DFT results

r²SCAN gives the Σ3 [1-10] (441)_1/(225)_2 asymmetric tilt boundary in a bcc Ta bicrystal (remark: not checked against measurements) a work of cleaving the perfect crystal on the boundary's planes of 5.69 J/m².
r²SCAN predicts that the (201)[010] STGB in rutile TiO2 (remark: not checked against measurements) has a work of cleaving the perfect crystal on the boundary's planes of 2.29 J/m².
r²SCAN gives the (21-33) TB in h.c.p. Zr (remark: not checked against measurements) a work of cleaving the perfect crystal on the boundary's planes of 3.67 J/m².
r²SCAN gives the (301)[010] symmetrical tilt grain boundary in the β phase of tin (remark: not checked against measurements) a work of cleaving the perfect crystal on the boundary's planes of 0.97 J/m².
r²SCAN gives the Σ13 (31-40)[0001] symmetric tilt grain boundary in hcp Hf (remark: not checked against measurements) a work of cleaving the perfect crystal on the boundary's planes of 4.11 J/m².
r²SCAN gives the Rh (FCC) Sigma 11 (995)/(-3 -3 13)[1-10] asymmetric tilt GB (remark: not checked against measurements) a work of cleaving the perfect crystal on the boundary's planes of 5.21 J/m².
r²SCAN gives the Σ3 (111)[1-10] symmetric tilt grain boundary in bcc Fe (remark: not checked against measurements) a work of cleaving the perfect crystal on the boundary's planes of 5.53 J/m².
r²SCAN gives the Σ9 (111)/(-1-15)[1-10] asymmetric tilt grain boundary in diamond-cubic C (remark: not checked against measurements) a work of cleaving the perfect crystal on the boundary's planes of 12.16 J/m².
r²SCAN gives the Σ11 (332)[1-10] symmetric tilt grain boundary in rock-salt ZrN (remark: not checked against measurements) a work of cleaving the perfect crystal on the boundary's planes of 5.29 J/m².
r²SCAN predicts that the (-203) twin boundary in β-Ga2O3 (remark: not checked against measurements) has a work of cleaving the perfect crystal on the boundary's planes of 2.92 J/m².